First-principles data

elpasolite Na2LiAlH6
functional: r2SCAN
atomic volume: 9.7 A^3/atom